DFT results

tetradymite-type Bi₂Te₂Se (space group R-3m), pair: Se Te by PET-MAD, in a cluster expansion on structures that the potential relaxed and DFT didn't (remark: or higher) -> temperature at which the structure becomes fully disordered in a cluster expansion trained on machine-learning potential energies 4000 K
Ac₃RuIr₂Sn₃ (space group P-62m), pair: Ir Ru by PET-MAD, in a cluster expansion on structures that the potential relaxed and DFT didn't (remark: or higher) -> temperature at which the structure becomes fully disordered in a cluster expansion trained on machine-learning potential energies 4000 K